Calculated properties

When an O atom (neighbours Zn at 1.88 Å (which has 4 O), Zn at 1.92 Å (4 O), Zn at 1.98 Å (4 O), Zn at 2.14 Å (5 O); 3.51 Å from the defect) at an O vacancy (charge 0; the missing O was bonded to 1 In, 1 Ga and 2 Zn; nearest metals Zn at 1.7 Å, Zn at 1.7 Å, Ga at 1.7 Å, In at 2.4 Å and In at 3.4 Å) in amorphous InGaZnO4 generated with a cooling rate of 270 K/ps is calculated with LAK with a full core hole on r²SCAN geometries (remark: such values missed their lab check; a learned potential made the glass; includes a lasting rearrangement of the glass), the O K-edge XAS onset shift vs. the same atom in the defect-free structure is -0.29 eV and the E_centroid(with defect) − E_centroid(without defect) for the same atom's O K-edge absorption is 0.14 eV.
When the reaction O-H* + Hf(OiPr)4 → O-Hf(OiPr)3* + iPrOH (Hf(OiPr)4 = tetraisopropoxohafnium) at a full inhibitor layer of bis(dimethylamino)dimethylsilane (bound by SiMe2(NMe2)2 + H* → SiC4H12N* + C2H7N; 2.1 per nm²), less one molecule per cell, on a-SiO2 slab with 4.1 surface OH per nm² (1.45 nm² cell, gas at 10 Pa) is calculated with transition-state theory on HSE06-D3(BJ)//r²SCAN+rVV10 (remark: not checked against measurements; one patch of a glass that a learned potential made; the reference layer relaxed to a lower form; the separated products may be too high; the slab has a lower form; with estimated vibrations), the Ea,des of the gaseous product at 250 °C (Arrhenius) is 0.78 eV and the log10[k_des(product) (s⁻¹)] at 250 °C is 10.1.
We ran LAK + Boltzmann transport with a constant relaxation time on intermetallic LiMgPdSn in No. 216 (r2SCAN structure) (remark: the same calculation in r2SCAN missed its lab check on Hall coefficients for a constant mean free path) and found that its weak-field ordinary Hall coefficient at 295 K is 2.08 ×10⁻¹⁰ m³/C.
We ran ωB97M(2) with measured sublimation enthalpies and rev-vdW-DF2's formation energy of the solid on the reaction Nb(CH3)3Cl2(g) + 3 SiH4(g) → NbSi2(s) + SiCl2(g) + 9/2 H2(g) + 3 CH4(g) (remark: the same calculation in ωB97M-V missed its lab check) and found that its enthalpy of reaction at 298 K is -3.82 eV.
We ran DD-r²SCAN on a Mo interstitial in m-HfO2 (net spin 2 μB at charge +4 and 1 μB at charge +3) (remark: the spin is unsure; an unsure charge correction; such values missed their lab check) and found that its vertical PL energy, conduction band electron captured by the defect at q = +4 is 3.27 eV and its vertical excitation energy from the defect level to the CBM, initial charge state +3 is 5.02 eV.
We ran ωB97X-D3(BJ) on gaseous TiCl2(OH)2 (name: dichlorodihydroxotitanium) and found that its Hirshfeld partial charge on titanium is 0.57 e, its partial charge per Cl atom (Hirshfeld) is -0.17 e and its Hirshfeld partial charge of each hydroxide ligand is -0.11 e.
When polar orthorhombic (Pca21) ZrO2 with Er on 6.25% of the cation sites and compensating vacancies on 1.56% of the O sites ((001) film at -2% biaxial strain, one quasi-random Zr30Er2O63 cell, single domain, axis 1 the long one and 3 along the polarization as counted from fluorite) is calculated with LDA (remark: not checked against measurements), the C44 is 82 GPa, the C55 is 86 GPa and the C66 is 128 GPa.
When the gas-phase reaction SnCl3(NHEt) → SnCl3 + NHEt is calculated with ωB97M(2)//PBE0-D3(BJ) (remark: not checked against measurements), the bond-breaking enthalpy at 298 K is 283.3 kJ mol⁻¹.
We ran PBEsol on HSE06 geometries on Cd at a substitutional site in diamond cubic Si (charge -1, spin 1/2, about Cs symmetry, nucleus: Cd with 4 Si at 2.48 to 2.61 Å, part of the defect, 2.61 Å from the atom with the most spin) (remark: sensitive to the k-mesh) and found that its integrated spin magnetization in the atom's Voronoi volume is 0.099 electrons.
We ran r²SCAN+rVV10 on a C atom (in C2H5S; bonded to 3 H and C) of reacted EtSH (split into C2H5S (on In) and H (on O)) on hydroxylated bixbyite In2O3(111), with 3.4 bridging OH per nm² (coverage 0.56 per nm²) (remark: other products may be lower) and found that its r(C-H) is 1.09 Å, its r(C-C) is 1.52 Å and its height above the topmost non-hydrogen atom of the adsorbate-free surface is 2.6 Å.
When the reaction Cl* + H* → HCl(g) (recombinative desorption) at two neighbouring top atoms (C-Cl and C-H) on otherwise H-covered 4H-SiC(000-1) (0.98 nm² cell) is calculated with RPBE//r²SCAN+rVV10 (remark: not checked against measurements), the ΔE to the non-interacting products (reaction energy) is 2.98 eV.
When an ordered monolayer of the phosphonic acid C4H11O3P (R-PO(OH)2 → RPO3H* + H*, R = butyl, H* on a surface anion) on unfunctionalized Cu2O(111) (3.23 molecules per nm², 1 per cell) is calculated with rev-vdW-DF2 (remark: this kind of calculation missed its lab check; a non-stoichiometric surface may be more stable; includes a rearrangement of the surface), the monolayer thickness d between the uppermost atoms of the uncoated substrate and of the molecules, neglecting H is 5.8 Å.
When Cl replacing As in zinc-blende AlAs is calculated with r²SCAN, the net atomic charge of Cl from Bader analysis, defect charge state +2 is -0.91 e and the net atomic charge of Cl from Bader analysis, defect charge state 0 is -0.97 e.
When the gas-phase dissociative electron attachment e⁻ + Sn(NEtMe)4 → Sn(NEtMe)3⁻ + NEtMe is calculated with PBE0-D3(BJ)//ωB97X-D3(BJ) (remark: not checked against measurements), the thermochemical threshold Eth(0 K) is 0.05 eV.
When a free-standing (100) nanofilm (thickness 0.74 nm) of intermetallic RhAl in No. 221 (5 atomic layers, both faces Al-terminated) is calculated with r²SCAN (remark: magnetic here, unlike the bulk, perhaps spuriously; functionals differ widely on its moments), the highest atom-resolved magnetic moment is 0.11 Bohr magnetons, the lowest signed atom-resolved magnetic moment (positive along the largest moment) is -0.11 Bohr magnetons and the summed site magnetic moments Σm_i per 5-atom cell is 0.00 Bohr magnetons.
When the aqueous conversion of [Ta(NO3)(OH)4(H2O)] (distorted octahedral, singlet, ligand bound by 1 O) to [Ta(NO3)(OH)4(H2O)] (pentagonal bipyramidal, singlet, ligand bound by 2 O) (ligand, in any protonation state: nitrate) is calculated with PBE0-D3(BJ)/SMD//B3LYP-D4 with no outer waters (remark: not checked against measurements), the change in standard Gibbs free energy at 25 °C is 2.8 kJ mol⁻¹.
When a parallel bilayer of SnS2 in AbC CaB stacking (sites lettered from the bottom, anions in capitals) is calculated with rev-vdW-DF2 (remark: not checked against measurements; sensitive to the choice of valence shells), the E_rel (reference: AbC AbC stacking) is 83.07 meV per unit cell and the spacing of the atomic planes bounding the van der Waals gap is 3.682 Å.
We ran ωB97M-V//r²SCAN+rVV10 with a CCSD(T) cluster correction on the etch step (*N)2SiF2 + H2(g) → (*N)SiHF2 + *NH (H2 breaking the Si-N back bond; once the site has reacted with 1 HF; the site also has a dative bond to *NH2) on β-Si3N4(0001) with 6.0 × 10^14 cm⁻² NH2 and 6.0 × 10^14 cm⁻² NH (1.50 nm² cell) (remark: r2SCAN+rVV10 missed its lab check on barriers) and found that its E(TS) − E(adsorbed state) is 1.91 eV and its ETS relative to the separated reactants is 1.81 eV.
When the gas-phase reaction AlCl3(CO) → AlCl3 + CO is calculated with PBE0-D3(BJ) (remark: this method missed its lab check), the bond-breaking enthalpy at 298 K is 55.4 kJ mol⁻¹ and the ΔS(298 K, 1 bar) for the reaction is 135 J/(mol K).
We ran r²SCAN+rVV10//rev-vdW-DF2 on CCCC* -> 2 C2* on Si-terminated tetragonal WSi2(112) (remark: the same calculation in rev-vdW-DF2 missed its lab check; the saddle has no imaginary mode on a rigid slab; the surface itself rearranges) and found that its ETS − EIS, with the adsorbed reactant as initial state is 1.94 eV.
When the complex formed by O replacing P and O replacing P in zinc-blende InP in No. 216 (in its lowest form at each charge) is calculated with r²SCAN, the defect relaxation volume for q = 0 is -35.9 Å^3, the lower bound over defect orientations of the formation energy change per unit tensile biaxial strain in the (001) plane, defect charge 0 is 122 meV/%, the max. slope of formation energy vs. (001) biaxial tensile strain across orientational variants of the defect, charge 0 is 147 meV/%, the strain derivative of the defect formation energy for uniaxial stress along [110] (tensile strain positive), charge state 0, minimum over defect orientations is 5 meV/% and the highest slope of formation energy vs. tensile strain among defect orientations, uniaxial stress along [110], charge 0 is 116 meV/%.
When the Al adatom on Al-terminated D023 Al3Zr(112) (ideal cut, lowest-energy termination) is calculated with r²SCAN + transition-state theory with r²SCAN vibrations (remark: this method missed its lab check on pure metals' adatoms; may include the magnetism of the slab's underside), the log10 D_defect (cm²/s) at 300 °C, ∥ [-110] is -4.9, the log10 surface mass diffusivity δD [cm³/s], stoichiometric crystal, [-110] direction, 100 °C is -21.2, the log10 surface mass diffusivity δD [cm³/s], stoichiometric crystal, [-110] direction, 300 °C is -17.1 and the log10 surface mass diffusivity δD [cm³/s], stoichiometric crystal, [-110] direction, 400 °C is -16.0.
When Fe at a substitutional site in Mo in No. 229 is calculated with r²SCAN, the Bader charge on Fe is 0.01 e, the Fe site moment, m(Fe) is 2.90 Bohr magnetons, the relaxation volume ΔV_rel is -2.9 Å^3 and the d_min(Fe-Mo) is 2.73 Å.
When the Si-terminated CoSi2(111) surface with one Si atom at 4.5 Å depth replaced by Zr is calculated with BEEF-vdW on rescaled rev-vdW-DF2 geometries (remark: the same calculation in rev-vdW-DF2 missed its lab check on pure metals; the thin clean slab is slightly more stable with its upper planes slid), the E_f(Zr_Si) with respect to solid Zr and Si is 0.49 eV and the impurity segregation energy, E(this site) − E(same site type 6.1 Å deep) is -0.04 eV.